DFT results

| crystal | symmetry | case | method | HSE06 hybrid-functional 3D percolation barrier for lithium vacancy hopping [eV] |
|---|---|---|---|---|
| Li3YN2 | Ia-3 | ion: Li, by: vacancy, directions: 3 | a search for hops corrected in HSE06 (with a learned potential, which alone relaxed some or all structures) | 0.08 |